## bare Co(0001), O atom (in MoO2; bonded to Mo, and to 3 Co of the surface) of the adsorbed product of the step MoO2Cl* → MoO2* + Cl* (earlier: MoO2Cl2 dissociates at its bond to Cl), coverage 1.19 per nm²
r²SCAN ΔSCF on r²SCAN+rVV10 geometries results
remark: not checked against measurements; the product may have lower forms
core-level O 1s binding-energy shift (relative to O bonded to Mo in gaseous MoO2Cl2, after adding the adsorbate-free surface's work function): -3.07 eV
initial-state part of the O 1s shift (relative to O bonded to Mo in gaseous MoO2Cl2, after adding the adsorbate-free surface's work function): -0.12 eV
final-state (screening) part of the O 1s shift (relative to O bonded to Mo in gaseous MoO2Cl2, after adding the adsorbate-free surface's work function): -2.95 eV